Q: What does HSE06 (partly with r2SCAN force constants) + T-matrix and Boltzmann transport give for Bᵢ in 3C-SiC [F4̄3m, No. 216] (defect charge +3, concentration 1e20 cm⁻³, carrier-phonon scattering not included) (remark: the same calculation in r2SCAN missed its lab check on dopants that give free carriers; the defect's scattering is probably a little low; may not be converged in the phonon mesh)?
A: The reduction in lattice thermal conductivity at 300 K is 33 % and the excess thermal resistivity at 300 K is 0.91 m K/kW.